Relaxed structures from a DFT study of ZrCp2Cl2 adsorbed on α-cristobalite SiO2(101) with 4.9 single silanols per nm²

They can include metastable forms and reference structures, such as a clean host or a free molecule. Learned potentials proposed many of the starting structures, and made any amorphous part.

A slab (C10Cl2H26O64Si32Zr), relaxed in r2SCAN+rVV10 with the first 40 atoms held:
135
Lattice="12.8567 0 0 -2.0524 12.6918 0 0 0 29" pbc="T T F"
H 7.08 2.814 5
H 3.353 5.987 5
H -0.375 9.16 5
H 8.755 12.333 5
H 1.73 0.184 5.474
H 10.859 3.357 5.474
H 7.132 6.53 5.474
H 3.405 9.703 5.474
O 5.86 1.102 6.332
O 2.133 4.275 6.332
O 11.262 7.448 6.332
O 7.535 10.621 6.332
Si 6.589 2.542 6.355
Si 2.862 5.715 6.355
Si -0.866 8.888 6.355
Si 8.264 12.061 6.355
Si 2.254 0.294 6.843
O 9.267 0.518 6.773
Si 11.383 3.467 6.843
O 5.539 3.691 6.773
Si 7.656 6.64 6.843
O 1.812 6.864 6.773
Si 3.929 9.813 6.843
O 10.941 10.037 6.773
O 0 2.816 6.898
O 9.129 5.989 6.898
O 5.402 9.162 6.898
O 1.675 12.335 6.898
Si 5.232 0.017 7.345
O 2.383 1.84 7.29
Si 1.505 3.19 7.345
O 11.512 5.013 7.29
Si 10.634 6.363 7.345
O 7.785 8.186 7.29
Si 6.907 9.536 7.345
O 4.058 11.358 7.29
O 7.806 2.577 7.414
O 4.078 5.75 7.414
O 0.351 8.923 7.414
O 9.48 12.096 7.414
Si 1.645 8.066 7.85
Si 10.782 11.24 7.849
Si 9.104 1.717 7.854
O 10.407 2.672 7.864
Si 5.378 4.894 7.856
O 6.682 5.846 7.865
O 2.954 9.014 7.866
O -0.774 12.197 7.862
O 5.287 0.657 8.82
O 1.537 3.823 8.829
O 10.628 6.991 8.832
O 6.948 10.157 8.833
O 8.901 1.132 9.346
O 1.393 7.506 9.343
O 10.611 10.67 9.347
O 5.184 4.35 9.369
Si 4.613 0.37 10.247
O 0.04 2.169 10.213
O 5.49 8.475 10.218
O 1.796 11.635 10.2
Si 0.856 3.566 10.264
O 9.211 5.338 10.304
Si 9.991 6.76 10.297
Si 6.288 9.888 10.278
O 3.569 1.564 10.559
O -0.137 4.782 10.618
O 5.259 11.094 10.604
O 8.984 7.965 10.661
Si 9.376 1.329 10.883
Si 5.646 4.525 10.912
Si 1.916 7.677 10.863
Si 11.088 10.894 10.878
O 3.387 7.031 10.982
O 10.854 0.721 11.108
O -0.296 10.284 11.129
O 7.117 3.918 11.154
O -1.644 12.465 11.247
O 9.483 2.892 11.261
Si 4.899 7.469 11.343
O 2.063 9.232 11.284
O 5.757 0.398 11.389
Si 12.391 1.125 11.351
O 2.012 3.527 11.402
Si 8.669 4.279 11.41
O 5.722 6.074 11.376
O 11.182 6.777 11.39
O 7.423 9.889 11.427
Si 1.256 10.628 11.36
Si 3.342 2.666 11.716
Si 5.023 12.215 11.749
O 8.338 0.53 11.835
O 4.593 3.69 11.83
Si -0.373 5.903 11.767
Si 8.792 9.101 11.813
O 10.028 10.143 11.822
O 0.909 6.888 11.85
O -0.264 1.823 12.814
O 4.99 8.267 12.754
O 1.498 11.364 12.801
O 8.84 4.896 12.902
O 3.077 1.891 13.131
H 2.406 11.315 13.138
H 3.3 0.949 13.152
H 0.614 1.717 13.201
H 9.737 5.099 13.199
O -0.718 5.184 13.184
O 4.663 11.484 13.158
H -0.401 4.285 13.317
H 3.569 5.678 13.332
O 8.743 8.489 13.299
H 5.011 10.591 13.278
H 5.361 7.809 13.534
H 8.092 7.833 13.564
H 5.274 2.956 14.13
C 3.209 5.679 14.35
H 2.733 3.536 14.686
H 7.517 4.259 14.777
H 3.348 7.823 14.947
C 5.621 3.161 15.131
C 2.759 4.547 15.061
Cl 6.354 6.938 15.124
C 3.08 6.809 15.201
C 6.812 3.836 15.476
Zr 4.862 5.278 16.216
C 4.965 2.791 16.337
H 4.037 2.244 16.412
C 2.39 4.968 16.363
C 2.568 6.372 16.433
C 6.88 3.912 16.885
H 2.02 4.335 17.157
H 2.393 6.985 17.301
C 5.748 3.25 17.417
H 7.645 4.413 17.459
H 5.507 3.158 18.464
Cl 4.974 6.161 18.459

A slab (C10Cl2H26O64Si32Zr), relaxed in r2SCAN+rVV10 with the first 40 atoms held:
135
Lattice="12.8567 0 0 -2.0524 12.6918 0 0 0 29" pbc="T T F"
H 7.08 2.814 5
H 3.353 5.987 5
H -0.375 9.16 5
H 8.755 12.333 5
H 1.73 0.184 5.474
H 10.859 3.357 5.474
H 7.132 6.53 5.474
H 3.405 9.703 5.474
O 5.86 1.102 6.332
O 2.133 4.275 6.332
O 11.262 7.448 6.332
O 7.535 10.621 6.332
Si 6.589 2.542 6.355
Si 2.862 5.715 6.355
Si -0.866 8.888 6.355
Si 8.264 12.061 6.355
Si 2.254 0.294 6.843
O 9.267 0.518 6.773
Si 11.383 3.467 6.843
O 5.539 3.691 6.773
Si 7.656 6.64 6.843
O 1.812 6.864 6.773
Si 3.929 9.813 6.843
O 10.941 10.037 6.773
O 0 2.816 6.898
O 9.129 5.989 6.898
O 5.402 9.162 6.898
O 1.675 12.335 6.898
Si 5.232 0.017 7.345
O 2.383 1.84 7.29
Si 1.505 3.19 7.345
O 11.512 5.013 7.29
Si 10.634 6.363 7.345
O 7.785 8.186 7.29
Si 6.907 9.536 7.345
O 4.058 11.358 7.29
O 7.806 2.577 7.414
O 4.078 5.75 7.414
O 0.351 8.923 7.414
O 9.48 12.096 7.414
Si 5.376 4.893 7.847
Si 9.102 1.719 7.852
O 10.409 2.67 7.866
O 6.681 5.844 7.866
Si 1.652 8.067 7.851
O 2.955 9.021 7.862
Si 10.779 11.237 7.855
O -0.775 12.193 7.863
O 5.27 0.66 8.821
O 1.507 3.804 8.841
O 10.671 6.982 8.832
O 6.944 10.173 8.825
O 5.155 4.322 9.342
O 8.87 1.165 9.351
O 1.472 7.505 9.353
O 10.589 10.662 9.353
O 9.24 5.277 10.225
O 5.533 8.451 10.212
O 1.757 11.662 10.198
Si 4.599 0.381 10.254
O 0.086 2.149 10.311
Si 0.87 3.567 10.305
Si 10.018 6.702 10.278
Si 6.287 9.885 10.264
O 3.578 1.582 10.6
O 8.982 7.897 10.612
O 5.239 11.062 10.611
O -0.126 4.78 10.672
Si 9.366 1.309 10.884
Si 5.667 4.498 10.863
Si 1.963 7.713 10.883
Si 11.066 10.851 10.892
O 10.838 0.682 11.043
O 7.134 3.857 11.048
O 3.436 7.092 11.106
O -0.307 10.256 11.115
O 5.797 6.05 11.293
O 2.085 9.277 11.275
O -1.695 12.411 11.296
O 5.756 0.38 11.384
Si 12.359 1.087 11.394
O 9.472 2.856 11.355
O 2.054 3.559 11.412
Si 8.672 4.26 11.353
O 11.167 6.721 11.412
Si 4.982 7.446 11.364
O 7.445 9.9 11.394
Si 1.234 10.645 11.357
O 8.339 0.487 11.828
Si 3.373 2.697 11.754
O 4.643 3.704 11.836
Si -0.334 5.924 11.81
O 0.919 6.942 11.833
Si 8.763 9.03 11.751
O 10.034 10.028 11.828
Si 5.009 12.188 11.753
O 8.865 5.073 12.744
O 5.194 8.159 12.816
O 1.443 11.381 12.8
O 12.392 1.715 12.887
H 3.244 1.013 13.213
O 3.157 1.975 13.196
H 0.365 2.05 13.239
H 6.08 8.088 13.197
O 8.426 8.303 13.171
H 2.336 11.329 13.17
O 4.654 11.464 13.166
O -0.43 5.304 13.298
H 8.823 7.432 13.3
H 4.965 10.558 13.286
H 6.208 2.384 13.405
H 8.937 4.643 13.618
H 11.622 4.853 13.567
H 6.547 5.448 13.735
H 8.709 1.766 14.172
C 6.502 1.965 14.356
H 4.4 4.051 14.525
C 6.163 5.386 14.743
C 7.813 1.629 14.756
C 5.032 4.651 15.161
C 5.626 1.636 15.429
H 4.555 1.764 15.426
Cl 9.342 4.239 15.642
C 6.7 6.046 15.881
H 7.579 6.671 15.893
C 7.76 1.122 16.072
Zr 7.027 3.542 16.217
C 6.406 1.108 16.479
C 4.899 4.814 16.559
H 8.605 0.823 16.672
C 5.921 5.697 16.996
H 4.146 4.358 17.184
H 6.041 0.794 17.444
H 6.097 5.998 18.015
Cl 7.287 3.319 18.602
